low-density amorphous InGaZnO4 (5.24 g/cm³), O atom (bonded to 2 Ga and 1 Zn; 2.94 Å from the defect) at an O vacancy holding one H (charge +1; as H on metal; the missing O was bonded to 2 Ga and 1 Zn; nearest metals Ga at 1.9 Å, Zn at 2.7 Å, Ga at 3.1 Å, Zn at 3.2 Å and Ga at 3.3 Å); LAK on r²SCAN geometries (remark: such values missed their lab check; a learned potential made the glass); quadrupole coupling C_Q of ¹⁷O: 5.23 MHz